Computed values

| formula | case | method | result |
|---|---|---|---|
| fcc cobalt metal | Sb$_{\mathrm{Co}}$ defect, 1/27 substitution | MS-B86bl | density of states within about 0.4 eV of the Fermi level 0.732 states/eV per atom; spin polarisation near the Fermi level -57.57 %; net spin moment of the cell 44.65 μB; largest spin moment on one atom 1.814 μB |
| MAX-phase V$_2$GaC | Nb$_{\mathrm{V}}$ defect, 1/16 substitution | hybrid DFT (HSE06) | density of states within about 0.4 eV of the Fermi level 0.402 states/eV per atom |